Relaxed structures from a DFT study of the Ta vacancy at the 1/2⟨111⟩ edge dislocation in Ta (Im-3m)

They can include metastable forms and reference structures, such as a clean host or a free molecule. Learned potentials proposed many of the starting structures, and made any amorphous part.

The defect in the dipole's cell (Ta413), relaxed in PBEsol with the first 233 atoms held:
413
Lattice="32.7401 0 0 0.522 27.8847 -2.6796 0 0 8.0389" pbc="T T T"
Ta 11.855 17.828 -1.352
Ta 6.124 22.392 -1.351
Ta 9.01 22.459 -1.354
Ta 11.891 22.471 -1.352
Ta 3.021 26.77 -1.357
Ta 6.016 26.922 -1.368
Ta 8.977 27.024 -1.365
Ta 6.289 17.736 -1.341
Ta 9.064 17.816 -1.35
Ta 11.919 27.045 -1.347
Ta 14.866 26.98 -1.337
Ta 6.184 5.792 -0.051
Ta 9.29 5.956 -0.074
Ta 5.526 10.532 -0.064
Ta 8.22 10.731 -0.057
Ta 0.45 1.016 0.001
Ta 18.372 1.148 -0.014
Ta 3.452 1.175 -0.011
Ta 6.456 1.334 -0.024
Ta 15.372 1.312 -0.002
Ta 9.433 1.44 -0.022
Ta 12.394 1.43 0
Ta 24.4 5.441 -0.013
Ta 27.278 5.415 -0.011
Ta 30.16 5.448 -0.01
Ta 0.31 5.53 -0.017
Ta 21.514 5.519 -0.007
Ta 3.221 5.647 -0.031
Ta 18.609 5.633 0.006
Ta 15.654 5.775 0.022
Ta 32.836 10.195 -0.029
Ta 2.827 10.346 -0.049
Ta 16.301 10.52 0.037
Ta 13.612 10.721 0.035
Ta 10.917 10.816 -0.008
Ta 5.425 15.317 -0.012
Ta 8.166 15.443 -0.017
Ta 13.68 15.44 -0.005
Ta 10.923 15.487 -0.01
Ta 5.278 20.05 0.007
Ta 8.097 20.133 -0.005
Ta 13.757 20.134 -0.019
Ta 10.927 20.164 -0.012
Ta 5.075 24.625 -0.025
Ta 8.014 24.724 -0.022
Ta 13.852 24.733 -0.004
Ta 10.933 24.766 -0.014
Ta 12.561 5.95 0.053
Ta 7.46 8.271 1.176
Ta 10.058 8.4 1.231
Ta 26.304 3.124 1.326
Ta 29.222 3.143 1.336
Ta 23.382 3.18 1.318
Ta 32.152 3.226 1.341
Ta 20.44 3.291 1.316
Ta 2.375 3.358 1.334
Ta 17.459 3.445 1.331
Ta 5.379 3.523 1.317
Ta 14.437 3.62 1.349
Ta 8.407 3.675 1.308
Ta 11.422 3.705 1.332
Ta 26.337 7.727 1.329
Ta 29.168 7.74 1.324
Ta 23.509 7.775 1.338
Ta 31.992 7.807 1.313
Ta 2.052 7.918 1.29
Ta 4.8 8.064 1.252
Ta 4.556 12.866 1.307
Ta 7.261 13.045 1.297
Ta 10 13.134 1.318
Ta 7.211 17.77 1.335
Ta 9.994 17.827 1.328
Ta 12.784 17.816 1.326
Ta 4.193 22.325 1.336
Ta 7.087 22.419 1.327
Ta 9.971 22.469 1.326
Ta 12.85 22.462 1.329
Ta 4.022 26.824 1.318
Ta 15.854 26.941 1.343
Ta 7.006 26.964 1.311
Ta 9.959 27.041 1.319
Ta 12.899 27.032 1.338
Ta 20.7 7.869 1.353
Ta 17.931 8 1.388
Ta 15.235 8.176 1.435
Ta 15.479 12.982 1.357
Ta 12.756 13.113 1.352
Ta 4.455 17.65 1.35
Ta 12.629 8.385 1.503
Ta 4.202 5.692 2.644
Ta 7.202 5.856 2.614
Ta 10.363 5.958 2.646
Ta 1.011 10.242 2.645
Ta 3.728 10.404 2.624
Ta 6.424 10.602 2.617
Ta 9.121 10.777 2.63
Ta 1.449 1.067 2.677
Ta 4.454 1.229 2.664
Ta 16.371 1.258 2.674
Ta 7.45 1.376 2.654
Ta 13.385 1.398 2.68
Ta 10.42 1.453 2.664
Ta 25.359 5.426 2.667
Ta 28.238 5.42 2.67
Ta 22.477 5.488 2.669
Ta 31.122 5.47 2.668
Ta 1.277 5.566 2.659
Ta 19.581 5.592 2.681
Ta 16.645 5.724 2.694
Ta 13.601 5.907 2.734
Ta 17.199 10.456 2.713
Ta 14.51 10.66 2.716
Ta 11.815 10.803 2.696
Ta 3.613 15.205 2.676
Ta 6.336 15.366 2.664
Ta 14.595 15.405 2.675
Ta 9.084 15.467 2.664
Ta 11.843 15.481 2.672
Ta 6.216 20.083 2.682
Ta 9.04 20.15 2.671
Ta 11.871 20.161 2.666
Ta 6.058 24.664 2.655
Ta 8.988 24.746 2.66
Ta 14.828 24.707 2.678
Ta 11.906 24.763 2.67
Ta 8.321 8.349 3.827
Ta 5.696 8.124 3.917
Ta 27.276 3.122 4.009
Ta 21.424 3.248 3.995
Ta 24.357 3.154 4
Ta 30.196 3.165 4.017
Ta 0.395 3.265 4.02
Ta 3.371 3.411 4.008
Ta 18.457 3.39 4.005
Ta 6.389 3.582 3.99
Ta 15.448 3.561 4.022
Ta 9.412 3.696 3.997
Ta 12.428 3.689 4.02
Ta 27.281 7.724 4.008
Ta 0.189 7.84 3.988
Ta 21.633 7.833 4.026
Ta 24.45 7.754 4.015
Ta 30.111 7.757 4.001
Ta 2.975 7.963 3.957
Ta 10.906 8.393 4.021
Ta 2.755 12.745 3.994
Ta 5.456 12.93 3.983
Ta 16.379 12.921 4.033
Ta 8.17 13.087 3.979
Ta 10.92 13.139 4.009
Ta 13.668 13.081 4.038
Ta 5.37 17.695 4.024
Ta 8.136 17.797 4.011
Ta 10.925 17.831 4.008
Ta 13.711 17.797 4.004
Ta 5.159 22.36 4.012
Ta 8.049 22.442 4.005
Ta 13.809 22.446 4.009
Ta 10.931 22.473 4.006
Ta 2.019 26.716 4.007
Ta 5.021 26.875 3.994
Ta 16.845 26.896 4.022
Ta 7.993 26.998 3.992
Ta 10.939 27.048 4.005
Ta 13.882 27.01 4.021
Ta 18.849 7.953 4.055
Ta 16.126 8.109 4.093
Ta 13.497 8.335 4.184
Ta 17.372 1.202 5.349
Ta 5.456 1.284 5.339
Ta 8.444 1.413 5.335
Ta 26.318 5.417 5.347
Ta 29.198 5.43 5.35
Ta 23.439 5.462 5.347
Ta 32.085 5.498 5.346
Ta 2.246 5.605 5.333
Ta 5.189 5.74 5.317
Ta 8.249 5.922 5.276
Ta 1.921 10.292 5.318
Ta 4.627 10.466 5.299
Ta 7.32 10.672 5.3
Ta 10.018 10.806 5.327
Ta 7.25 15.409 5.342
Ta 10.004 15.482 5.346
Ta 12.814 20.15 5.343
Ta 9.983 20.16 5.349
Ta 4.088 24.581 5.337
Ta 7.038 24.697 5.336
Ta 9.961 24.76 5.342
Ta 32.195 0.968 5.363
Ta 2.45 1.121 5.352
Ta 11.407 1.449 5.353
Ta 14.378 1.357 5.36
Ta 20.549 5.554 5.356
Ta 17.63 5.677 5.368
Ta 14.644 5.837 5.394
Ta 11.507 5.959 5.377
Ta 18.097 10.394 5.388
Ta 15.404 10.589 5.397
Ta 12.712 10.77 5.39
Ta 4.518 15.263 5.351
Ta 12.762 15.465 5.354
Ta 4.345 20.013 5.374
Ta 7.156 20.11 5.358
Ta 12.879 24.753 5.352
Ta 9.189 8.391 6.52
Ta 3.892 8.011 6.624
Ta 6.586 8.191 6.572
Ta 25.331 3.135 6.682
Ta 28.249 3.129 6.692
Ta 22.405 3.211 6.675
Ta 31.172 3.193 6.699
Ta 1.382 3.31 6.697
Ta 19.451 3.338 6.679
Ta 4.373 3.466 6.682
Ta 16.456 3.501 6.696
Ta 7.401 3.637 6.664
Ta 10.419 3.708 6.684
Ta 13.432 3.663 6.708
Ta 25.393 7.737 6.691
Ta 28.225 7.728 6.686
Ta 22.569 7.802 6.701
Ta 31.052 7.78 6.677
Ta 1.123 7.877 6.66
Ta 19.771 7.909 6.722
Ta 3.656 12.804 6.67
Ta 6.357 12.991 6.659
Ta 14.575 13.037 6.719
Ta 9.083 13.117 6.666
Ta 11.839 13.132 6.7
Ta 17.023 8.051 6.76
Ta 14.357 8.252 6.83
Ta 11.758 8.401 6.805
Ta 25.49 17.108 -1.382
Ta 22.814 17.294 -1.367
Ta 20.135 17.501 -1.356
Ta 17.414 17.659 -1.358
Ta 14.647 17.774 -1.355
Ta 26.675 21.924 -1.423
Ta 33.013 22.147 -1.355
Ta 26.802 26.432 -1.362
Ta 23.833 26.518 -1.363
Ta 20.844 26.67 -1.353
Ta 28.17 17.075 -1.348
Ta 30.858 17.248 -1.325
Ta 0.808 17.443 -1.321
Ta 3.53 17.604 -1.327
Ta 29.944 21.968 -1.342
Ta 23.592 22.052 -1.305
Ta 20.615 22.197 -1.32
Ta 3.219 22.279 -1.348
Ta 17.69 22.323 -1.336
Ta 14.784 22.421 -1.345
Ta 29.77 26.473 -1.35
Ta 32.759 26.605 -1.347
Ta 17.845 26.839 -1.34
Ta 27.341 19.491 -0.169
Ta 27.27 0.836 -0.01
Ta 24.328 0.873 -0.023
Ta 30.217 0.89 0
Ta 21.366 0.984 -0.026
Ta 24.499 10.09 -0.005
Ta 27.287 10.057 -0.013
Ta 30.073 10.1 -0.018
Ta 21.729 10.191 0.007
Ta 18.998 10.34 0.024
Ta 24.553 14.792 -0.028
Ta 27.288 14.757 -0.018
Ta 30.021 14.83 0.006
Ta 21.826 14.962 -0.016
Ta 32.732 14.989 0.007
Ta 2.699 15.157 -0.002
Ta 19.129 15.151 -0.01
Ta 16.423 15.32 -0.003
Ta 24.791 19.508 0.018
Ta 22.162 19.761 0.004
Ta 32.473 19.782 0.046
Ta 2.472 19.926 0.025
Ta 19.408 19.931 0.003
Ta 16.598 20.053 -0.01
Ta 25.794 24.17 -0.011
Ta 28.805 24.187 -0.02
Ta 22.767 24.314 -0.001
Ta 31.826 24.31 -0.019
Ta 2.096 24.476 -0.021
Ta 19.764 24.487 0.008
Ta 16.796 24.632 0.01
Ta 29.854 19.588 0.115
Ta 26.363 12.408 1.325
Ta 29.124 12.434 1.329
Ta 23.61 12.479 1.329
Ta 31.866 12.545 1.328
Ta 20.881 12.626 1.342
Ta 1.848 12.698 1.318
Ta 23.669 17.169 1.292
Ta 26.315 17.16 1.318
Ta 21.027 17.439 1.328
Ta 18.322 17.608 1.328
Ta 15.566 17.739 1.325
Ta 24.729 21.944 1.32
Ta 27.938 21.934 1.278
Ta 31.016 22.036 1.346
Ta 1.265 22.184 1.336
Ta 18.661 22.277 1.348
Ta 15.743 22.393 1.339
Ta 27.789 26.433 1.327
Ta 24.831 26.472 1.319
Ta 30.759 26.511 1.334
Ta 21.847 26.612 1.329
Ta 1.019 26.66 1.329
Ta 18.843 26.784 1.34
Ta 18.178 12.803 1.352
Ta 28.991 17.194 1.361
Ta 31.705 17.347 1.368
Ta 1.697 17.509 1.365
Ta 21.628 22.12 1.36
Ta 27.325 19.588 2.595
Ta 20.427 19.883 2.645
Ta 25.31 0.849 2.659
Ta 28.252 0.842 2.675
Ta 22.357 0.938 2.653
Ta 31.205 0.924 2.684
Ta 19.374 1.088 2.662
Ta 25.425 10.07 2.671
Ta 28.214 10.066 2.666
Ta 30.996 10.129 2.659
Ta 22.65 10.153 2.681
Ta 19.905 10.288 2.697
Ta 25.459 14.775 2.659
Ta 28.192 14.759 2.652
Ta 22.744 14.903 2.674
Ta 30.924 14.88 2.682
Ta 0.894 15.051 2.678
Ta 20.041 15.101 2.669
Ta 17.332 15.269 2.678
Ta 23.466 19.7 2.653
Ta 0.552 19.836 2.714
Ta 3.382 19.969 2.697
Ta 17.561 20.015 2.666
Ta 14.714 20.112 2.664
Ta 23.802 24.234 2.663
Ta 26.811 24.157 2.668
Ta 29.808 24.201 2.678
Ta 20.781 24.412 2.679
Ta 32.831 24.36 2.663
Ta 3.093 24.529 2.659
Ta 17.787 24.581 2.691
Ta 30.408 19.68 2.775
Ta 25.695 21.874 3.938
Ta 24.528 12.448 4.006
Ta 27.288 12.404 4.005
Ta 30.047 12.458 4.008
Ta 21.793 12.578 4.014
Ta 32.782 12.59 4.002
Ta 19.083 12.749 4.027
Ta 27.318 17.05 3.994
Ta 24.649 17.24 3.951
Ta 29.971 17.177 4.027
Ta 21.968 17.397 3.99
Ta 32.642 17.386 4.03
Ta 2.62 17.553 4.032
Ta 19.255 17.569 3.995
Ta 16.497 17.703 4.001
Ta 28.865 21.884 3.988
Ta 22.65 22.062 4
Ta 32.018 22.082 4.005
Ta 2.248 22.23 4.01
Ta 19.65 22.223 4.012
Ta 16.714 22.356 4.016
Ta 25.818 26.448 4
Ta 28.773 26.439 4.014
Ta 31.751 26.549 4.016
Ta 22.849 26.558 4.003
Ta 19.846 26.725 4.013
Ta 26.371 19.431 5.174
Ta 26.291 0.839 5.344
Ta 23.344 0.898 5.335
Ta 20.371 1.032 5.338
Ta 26.352 10.059 5.348
Ta 29.145 10.076 5.343
Ta 31.918 10.162 5.334
Ta 26.355 14.742 5.342
Ta 23.634 14.861 5.338
Ta 20.936 15.037 5.342
Ta 21.217 19.836 5.321
Ta 18.473 19.978 5.341
Ta 15.656 20.083 5.342
Ta 24.792 24.192 5.337
Ta 27.792 24.158 5.334
Ta 30.816 24.246 5.346
Ta 1.102 24.42 5.338
Ta 29.234 0.865 5.356
Ta 23.569 10.119 5.358
Ta 20.814 10.239 5.372
Ta 29.113 14.78 5.354
Ta 31.842 14.921 5.366
Ta 1.804 15.099 5.357
Ta 18.236 15.215 5.351
Ta 15.515 15.366 5.354
Ta 28.944 19.499 5.392
Ta 23.833 19.662 5.379
Ta 31.556 19.712 5.392
Ta 1.54 19.881 5.373
Ta 21.782 24.361 5.355
Ta 18.782 24.534 5.367
Ta 15.816 24.67 5.363
Ta 25.446 12.416 6.684
Ta 28.211 12.407 6.686
Ta 22.697 12.521 6.69
Ta 30.959 12.494 6.688
Ta 0.945 12.642 6.68
Ta 19.982 12.689 6.704
Ta 17.281 12.863 6.71

The defect in the dipole's cell (Ta413), relaxed in PBEsol with the first 232 atoms held:
413
Lattice="32.7401 0 0 0.522 27.8847 -2.6796 0 0 8.0389" pbc="T T T"
Ta 25.494 17.116 -1.394
Ta 26.711 21.93 -1.378
Ta 26.803 26.438 -1.357
Ta 23.833 26.528 -1.364
Ta 3.021 26.77 -1.357
Ta 28.187 17.083 -1.33
Ta 30.885 17.22 -1.304
Ta 0.838 17.426 -1.303
Ta 29.965 21.97 -1.281
Ta 33.022 22.151 -1.322
Ta 29.767 26.477 -1.339
Ta 32.755 26.607 -1.344
Ta 24.707 19.549 -0.19
Ta 6.184 5.792 -0.051
Ta 9.29 5.956 -0.074
Ta 5.526 10.532 -0.064
Ta 27.271 0.84 -0.009
Ta 24.329 0.877 -0.025
Ta 30.217 0.892 0.003
Ta 0.45 1.016 0.001
Ta 21.366 0.99 -0.026
Ta 3.452 1.175 -0.011
Ta 24.4 5.441 -0.013
Ta 27.278 5.415 -0.011
Ta 30.16 5.448 -0.01
Ta 0.31 5.53 -0.017
Ta 21.514 5.519 -0.007
Ta 3.221 5.647 -0.031
Ta 18.609 5.633 0.006
Ta 15.654 5.775 0.022
Ta 24.496 10.09 -0.008
Ta 27.282 10.057 -0.012
Ta 30.071 10.093 -0.016
Ta 21.73 10.191 0.004
Ta 32.836 10.195 -0.029
Ta 2.827 10.346 -0.049
Ta 18.999 10.337 0.022
Ta 27.287 14.749 -0.013
Ta 24.538 14.805 -0.042
Ta 30.036 14.803 0.017
Ta 32.749 14.962 0.012
Ta 27.296 19.495 -0.019
Ta 25.784 24.198 -0.024
Ta 28.8 24.193 -0.001
Ta 31.823 24.31 0.005
Ta 2.1 24.481 -0.013
Ta 12.561 5.95 0.053
Ta 32.509 19.768 0.077
Ta 29.882 19.544 0.167
Ta 7.46 8.271 1.176
Ta 10.058 8.4 1.231
Ta 26.304 3.124 1.326
Ta 29.222 3.143 1.336
Ta 23.382 3.18 1.318
Ta 32.152 3.226 1.341
Ta 20.44 3.291 1.316
Ta 2.375 3.358 1.334
Ta 17.459 3.445 1.331
Ta 5.379 3.523 1.317
Ta 14.437 3.62 1.349
Ta 8.407 3.675 1.308
Ta 11.422 3.705 1.332
Ta 26.337 7.727 1.329
Ta 29.168 7.74 1.324
Ta 23.509 7.775 1.338
Ta 31.992 7.807 1.313
Ta 2.052 7.918 1.29
Ta 4.8 8.064 1.252
Ta 26.363 12.407 1.323
Ta 29.122 12.422 1.332
Ta 23.611 12.481 1.321
Ta 31.87 12.525 1.331
Ta 1.853 12.686 1.319
Ta 26.391 17.084 1.301
Ta 24.613 21.978 1.26
Ta 27.791 26.436 1.332
Ta 24.826 26.488 1.315
Ta 30.761 26.514 1.341
Ta 1.018 26.662 1.331
Ta 20.7 7.869 1.353
Ta 17.931 8 1.388
Ta 15.235 8.176 1.435
Ta 29.084 17.113 1.366
Ta 31.781 17.29 1.379
Ta 1.737 17.488 1.371
Ta 27.856 21.93 1.352
Ta 31.011 22.037 1.38
Ta 1.268 22.199 1.351
Ta 12.629 8.385 1.503
Ta 25.575 19.501 2.494
Ta 4.202 5.692 2.644
Ta 7.202 5.856 2.614
Ta 10.363 5.958 2.646
Ta 1.011 10.242 2.645
Ta 3.728 10.404 2.624
Ta 6.424 10.602 2.617
Ta 25.45 14.774 2.645
Ta 23.775 24.265 2.647
Ta 28.251 0.848 2.677
Ta 22.357 0.944 2.652
Ta 25.311 0.855 2.658
Ta 31.204 0.927 2.684
Ta 1.449 1.067 2.677
Ta 4.454 1.229 2.664
Ta 25.359 5.426 2.667
Ta 28.238 5.42 2.67
Ta 22.477 5.488 2.669
Ta 31.122 5.47 2.668
Ta 1.277 5.566 2.659
Ta 19.581 5.592 2.681
Ta 16.645 5.724 2.694
Ta 13.601 5.907 2.734
Ta 25.423 10.071 2.669
Ta 28.213 10.061 2.667
Ta 30.996 10.12 2.661
Ta 22.649 10.151 2.679
Ta 19.905 10.285 2.695
Ta 28.207 14.755 2.678
Ta 30.944 14.846 2.698
Ta 0.909 15.026 2.688
Ta 0.666 19.828 2.743
Ta 26.79 24.183 2.664
Ta 29.805 24.215 2.688
Ta 32.833 24.369 2.678
Ta 28.145 19.488 2.77
Ta 30.743 19.623 2.818
Ta 8.321 8.349 3.827
Ta 5.696 8.124 3.917
Ta 25.653 21.937 3.944
Ta 27.276 3.122 4.009
Ta 21.424 3.248 3.995
Ta 24.357 3.154 4
Ta 30.196 3.165 4.017
Ta 0.395 3.265 4.02
Ta 3.371 3.411 4.008
Ta 18.457 3.39 4.005
Ta 6.389 3.582 3.99
Ta 15.448 3.561 4.022
Ta 9.412 3.696 3.997
Ta 12.428 3.689 4.02
Ta 27.281 7.724 4.008
Ta 0.189 7.84 3.988
Ta 21.633 7.833 4.026
Ta 24.45 7.754 4.015
Ta 30.111 7.757 4.001
Ta 2.975 7.963 3.957
Ta 10.906 8.393 4.021
Ta 24.526 12.447 4
Ta 27.283 12.402 4.006
Ta 30.04 12.447 4.013
Ta 21.789 12.573 4.006
Ta 32.78 12.575 4.008
Ta 2.755 12.745 3.994
Ta 27.288 17.072 4.005
Ta 24.593 17.164 3.961
Ta 32.027 22.1 4.046
Ta 28.777 26.449 4.018
Ta 25.816 26.456 3.996
Ta 22.84 26.574 3.997
Ta 31.755 26.557 4.019
Ta 2.019 26.716 4.007
Ta 18.849 7.953 4.055
Ta 16.126 8.109 4.093
Ta 29.986 17.161 4.052
Ta 32.679 17.36 4.059
Ta 28.924 21.933 4.071
Ta 13.497 8.335 4.184
Ta 26.445 19.487 5.234
Ta 26.291 0.843 5.343
Ta 23.344 0.906 5.332
Ta 20.37 1.039 5.337
Ta 26.318 5.417 5.347
Ta 29.198 5.43 5.35
Ta 23.439 5.462 5.347
Ta 32.085 5.498 5.346
Ta 2.246 5.605 5.333
Ta 5.189 5.74 5.317
Ta 8.249 5.922 5.276
Ta 26.352 10.06 5.348
Ta 29.143 10.073 5.346
Ta 31.918 10.155 5.336
Ta 1.921 10.292 5.318
Ta 4.627 10.466 5.299
Ta 23.631 14.848 5.316
Ta 26.367 14.756 5.335
Ta 24.78 24.224 5.327
Ta 29.233 0.866 5.36
Ta 32.195 0.968 5.363
Ta 2.45 1.121 5.352
Ta 20.549 5.554 5.356
Ta 17.63 5.677 5.368
Ta 14.644 5.837 5.394
Ta 11.507 5.959 5.377
Ta 23.571 10.117 5.355
Ta 20.815 10.236 5.369
Ta 29.124 14.773 5.369
Ta 31.848 14.901 5.376
Ta 1.809 15.088 5.364
Ta 27.793 24.181 5.35
Ta 30.811 24.254 5.37
Ta 1.099 24.425 5.352
Ta 29.014 19.499 5.517
Ta 31.619 19.701 5.46
Ta 9.189 8.391 6.52
Ta 3.892 8.011 6.624
Ta 6.586 8.191 6.572
Ta 25.331 3.135 6.682
Ta 28.249 3.129 6.692
Ta 22.405 3.211 6.675
Ta 31.172 3.193 6.699
Ta 1.382 3.31 6.697
Ta 19.451 3.338 6.679
Ta 4.373 3.466 6.682
Ta 16.456 3.501 6.696
Ta 7.401 3.637 6.664
Ta 10.419 3.708 6.684
Ta 13.432 3.663 6.708
Ta 25.393 7.737 6.691
Ta 28.225 7.728 6.686
Ta 22.569 7.802 6.701
Ta 31.052 7.78 6.677
Ta 1.123 7.877 6.66
Ta 19.771 7.909 6.722
Ta 25.444 12.422 6.681
Ta 28.203 12.407 6.689
Ta 22.698 12.524 6.682
Ta 30.956 12.482 6.692
Ta 0.948 12.629 6.683
Ta 3.656 12.804 6.67
Ta 17.023 8.051 6.76
Ta 14.357 8.252 6.83
Ta 11.758 8.401 6.805
Ta 22.8 17.296 -1.404
Ta 20.101 17.489 -1.398
Ta 17.39 17.662 -1.391
Ta 11.902 17.946 -1.405
Ta 23.567 22.046 -1.401
Ta 20.572 22.207 -1.378
Ta 17.662 22.322 -1.372
Ta 9.042 22.438 -1.354
Ta 11.941 22.351 -1.411
Ta 20.839 26.682 -1.353
Ta 6.02 26.918 -1.368
Ta 8.982 27.016 -1.369
Ta 3.551 17.6 -1.321
Ta 6.305 17.742 -1.335
Ta 14.671 17.725 -1.333
Ta 9.095 17.83 -1.344
Ta 3.229 22.284 -1.336
Ta 6.14 22.385 -1.346
Ta 14.812 22.469 -1.323
Ta 17.842 26.847 -1.34
Ta 11.922 27.027 -1.349
Ta 14.866 26.968 -1.333
Ta 13.704 20.137 -0.15
Ta 8.221 10.733 -0.056
Ta 22.073 19.775 -0.103
Ta 19.345 19.932 -0.072
Ta 16.549 20.053 -0.062
Ta 18.37 1.146 -0.014
Ta 6.458 1.332 -0.025
Ta 15.367 1.306 0
Ta 9.437 1.435 -0.024
Ta 12.395 1.426 -0.001
Ta 16.3 10.521 0.037
Ta 13.611 10.726 0.033
Ta 10.917 10.822 -0.009
Ta 21.822 14.968 -0.04
Ta 2.713 15.147 0.002
Ta 19.124 15.146 -0.024
Ta 5.428 15.32 -0.011
Ta 16.412 15.317 -0.01
Ta 8.173 15.448 -0.019
Ta 10.932 15.517 -0.016
Ta 13.666 15.452 -0.001
Ta 2.495 19.927 0.04
Ta 5.289 20.049 0.014
Ta 8.103 20.129 -0.005
Ta 22.76 24.321 -0.027
Ta 19.754 24.494 -0.007
Ta 5.078 24.622 -0.024
Ta 16.784 24.637 0.006
Ta 8.022 24.716 -0.03
Ta 10.947 24.731 -0.025
Ta 13.833 24.723 0.001
Ta 10.895 20.166 0.081
Ta 20.881 12.628 1.331
Ta 18.174 12.802 1.343
Ta 4.559 12.868 1.307
Ta 7.267 13.049 1.299
Ta 10.003 13.137 1.314
Ta 23.693 17.226 1.279
Ta 20.998 17.431 1.279
Ta 18.287 17.605 1.291
Ta 15.544 17.739 1.319
Ta 7.225 17.773 1.344
Ta 10.008 17.831 1.326
Ta 12.784 17.852 1.326
Ta 21.556 22.159 1.3
Ta 4.202 22.322 1.339
Ta 18.614 22.29 1.31
Ta 7.102 22.416 1.333
Ta 12.849 22.429 1.326
Ta 15.72 22.395 1.333
Ta 9.984 22.466 1.319
Ta 21.836 26.624 1.323
Ta 4.026 26.822 1.318
Ta 18.831 26.784 1.335
Ta 7.015 26.956 1.312
Ta 9.963 27.035 1.311
Ta 12.899 27.021 1.338
Ta 15.476 12.984 1.36
Ta 12.757 13.128 1.35
Ta 4.463 17.651 1.353
Ta 15.849 26.936 1.352
Ta 9.123 10.779 2.629
Ta 22.724 14.903 2.637
Ta 20.023 15.091 2.649
Ta 22.966 19.709 2.557
Ta 20.263 19.883 2.601
Ta 17.499 20.011 2.645
Ta 14.728 20.112 2.566
Ta 19.37 1.092 2.664
Ta 16.368 1.256 2.676
Ta 7.45 1.374 2.654
Ta 10.421 1.448 2.663
Ta 13.384 1.393 2.679
Ta 17.198 10.459 2.712
Ta 14.508 10.665 2.715
Ta 11.816 10.809 2.695
Ta 3.616 15.208 2.679
Ta 17.314 15.264 2.666
Ta 6.338 15.366 2.665
Ta 14.587 15.433 2.679
Ta 9.089 15.47 2.663
Ta 11.858 15.495 2.669
Ta 3.42 19.972 2.709
Ta 6.227 20.082 2.695
Ta 9.066 20.149 2.704
Ta 20.749 24.436 2.665
Ta 3.1 24.531 2.663
Ta 17.763 24.585 2.687
Ta 6.059 24.663 2.652
Ta 8.99 24.745 2.655
Ta 14.813 24.673 2.688
Ta 11.927 24.751 2.664
Ta 11.926 20.165 2.797
Ta 19.075 12.744 4.019
Ta 5.457 12.931 3.984
Ta 16.375 12.926 4.036
Ta 8.171 13.086 3.98
Ta 13.664 13.098 4.038
Ta 10.921 13.151 4.007
Ta 21.897 17.365 3.956
Ta 2.64 17.547 4.047
Ta 19.189 17.556 3.967
Ta 5.377 17.695 4.028
Ta 16.442 17.707 3.986
Ta 8.137 17.808 4.03
Ta 10.889 17.791 3.983
Ta 22.551 22.108 3.971
Ta 2.252 22.242 4.028
Ta 19.583 22.246 3.986
Ta 16.662 22.348 4.003
Ta 5.168 22.359 4.016
Ta 8.049 22.43 4.018
Ta 10.89 22.518 3.977
Ta 19.836 26.732 4.011
Ta 5.021 26.874 3.994
Ta 16.841 26.889 4.027
Ta 7.992 27 3.991
Ta 10.94 27.036 4.002
Ta 13.878 26.992 4.023
Ta 13.666 17.915 4.056
Ta 13.758 22.333 4.062
Ta 23.84 19.632 5.202
Ta 17.373 1.201 5.349
Ta 5.458 1.282 5.337
Ta 8.447 1.411 5.332
Ta 7.322 10.673 5.3
Ta 10.021 10.812 5.326
Ta 20.922 15.029 5.323
Ta 18.217 15.211 5.338
Ta 7.259 15.415 5.344
Ta 15.498 15.365 5.342
Ta 21.167 19.833 5.267
Ta 18.391 19.976 5.308
Ta 15.485 20.091 5.312
Ta 21.75 24.382 5.337
Ta 4.095 24.578 5.339
Ta 7.048 24.691 5.334
Ta 15.793 24.668 5.345
Ta 11.408 1.444 5.355
Ta 14.377 1.352 5.361
Ta 18.096 10.395 5.388
Ta 15.402 10.593 5.397
Ta 12.711 10.776 5.389
Ta 4.522 15.265 5.354
Ta 10.014 15.488 5.359
Ta 12.762 15.502 5.353
Ta 1.579 19.88 5.412
Ta 4.358 20.012 5.38
Ta 7.195 20.11 5.362
Ta 10.13 20.163 5.37
Ta 18.75 24.542 5.357
Ta 12.878 24.716 5.353
Ta 9.974 24.751 5.356
Ta 19.979 12.683 6.694
Ta 17.278 12.857 6.707
Ta 6.361 12.996 6.66
Ta 14.575 13.047 6.72
Ta 9.087 13.123 6.664
Ta 11.841 13.15 6.697
